Calculated properties

r2SCAN predicts that an O atom (bonded to 2 Ga and 1 Zn; 2.84 Å from the defect) at interstitial H (charge -1; as H on metal; nearest metals Zn at 1.6 Å, In at 2.0 Å, Ga at 2.9 Å, Ga at 3.1 Å and In at 3.3 Å) in amorphous InGaZnO4 of low density (5.24 g/cm³) (remark: not checked against measurements; a learned potential made the glass; usually not the lowest form at this charge; without the cell's charged background, about 0.2 eV higher per unit of positive charge; with the core hole its sign may differ) has an O 1s XPS binding energy shift (initial-state approximation) referenced to the mean of all O sites in the defect-free film of -0.22 eV and an O 1s binding energy shift in the initial-state approximation, relative to the same atom without the defect of -0.22 eV.
r2SCAN gives an O atom (bonded to 3 In and 1 Zn; 2.59 Å from the defect) at an O vacancy holding two H (charge +2; as one H on metal and a hydroxyl; the missing O was bonded to 2 In and 1 Zn; nearest metals Zn at 1.9 Å, In at 2.0 Å, In at 2.3 Å, In at 3.2 Å and In at 3.4 Å) in amorphous In-Zn oxide (In:Zn = 1:1) (remark: not checked against measurements; a learned potential made the glass; without the cell's charged background, about 0.2 eV higher per unit of positive charge; with the core hole its sign may differ) an O 1s XPS binding energy shift (initial-state approximation) referenced to the mean of all O sites in the defect-free film of -0.04 eV and an O 1s binding energy shift in the initial-state approximation, relative to the same atom without the defect of -0.04 eV.
r2SCAN predicts that an O atom (bonded to 2 In, 1 Ga and 1 Zn; 3.59 Å from the defect) at an O vacancy holding two H (charge 0; as two H on metals; the missing O was bonded to 3 In and 1 Zn; nearest metals In at 2.0 Å, In at 2.2 Å, In at 2.3 Å, Zn at 3.1 Å and Ga at 3.6 Å) in amorphous In-Ga-Zn oxide (In:Ga:Zn = 2:1:1) (remark: not checked against measurements; a learned potential made the glass; with the core hole its sign may differ) has an O 1s XPS binding energy shift (initial-state approximation) referenced to the mean of all O sites in the defect-free film of 0.59 eV and an O 1s binding energy shift in the initial-state approximation, relative to the same atom without the defect of -0.01 eV.